DFT results

HSE06 predicts that a near-interface C–H complex (C on the Si site) in SiO<sub>2</sub>/Si(001) (at a depth of 3.8 Å in the Si from interface 1) (remark: one site in one model; this method missed its lab check) has a transition level above valence band of Si (0/-1) of 1.02 eV.
r2SCAN predicts that an O vacancy near the interface of HfO<sub>2</sub>/SiO<sub>2</sub> on Si(110) (amorphous HfO<sub>2</sub> side of the first SiO<sub>2</sub>/HfO<sub>2</sub> boundary, interface 2, depth 2.9 Å, site coordinated to 4 Hf) (remark: one site in one model; one charge is only metastable; the glass itself may hold the carrier; a nearby site is lower; a lower state of another sort isn't counted; the same calculation in HSE06 missed its lab check) has a transition level above valence band of Si (+1/0) of 0.84 eV.